Computed values

| Compound | Method | Remark | Jump rate per path along the easiest diffusion direction at 25 °C [s⁻¹] | Jump rate per path along the easiest diffusion direction at 100 °C [s⁻¹] | Jump rate per path along the easiest diffusion direction at 250 °C [s⁻¹] | Jump rate per path along the easiest diffusion direction at 400 °C [s⁻¹] |
|---|---|---|---|---|---|---|
| isolated F adatom on single-layer MoS<sub>2</sub> | transition-state theory on PBEsol | the same calculation in r2SCAN+rVV10 missed its lab check on barriers; the prefactor is assumed, and may be tenfold off | 2300 | 230000 | 4.6e+07 | 9.3e+08 |
| isolated Co_ad on Ru(0001) (biaxial tension, ε = 3%) | transition-state theory on PBEsol with r2SCAN+rVV10's prefactor | not checked against measurements | 1.2e+06 | 2.3e+07 | 6.9e+08 | 4.6e+09 |
| isolated W adatom on Ta(110) under 1.5% biaxial compressive strain | transition-state theory on RPBE with r2SCAN+rVV10's prefactor | not checked against measurements | 1.7 | 460 | 270000 | 9.4e+06 |
| graphene-supported single Ru adatom | transition-state theory on r2SCAN+rVV10 | this method missed its lab check on barriers | 41000 | 2e+06 | 1.7e+08 | 2e+09 |
| isolated W adatom on Cu(111) under 1.5% biaxial compressive strain | transition-state theory on PBEsol with r2SCAN+rVV10's prefactor | not checked against measurements; only a scale, as the barrier is under 3 kT | 3.5e+11 | 4.6e+11 | 6.1e+11 | 7.2e+11 |
| O adatom on Pt(111) | transition-state theory on RPBE with r2SCAN+rVV10's prefactor | the same calculation in r2SCAN+rVV10 missed its lab check on barriers | 1900 | 170000 | 2.8e+07 | 4.7e+08 |
| single iridium adatom on a bare TaC(100) surface | transition-state theory on r2SCAN+rVV10 | this method missed its lab check on barriers | 100 | 8700 | 1.3e+06 | 2.2e+07 |
| isolated Cu adatom on Co(0001) whose top layer contains Sb at a fraction of 1/4 | transition-state theory on RPBE | not checked against measurements; the added element's arrangement is assumed | 1.4e+07 | 1.5e+08 | 2.2e+09 | 9.7e+09 |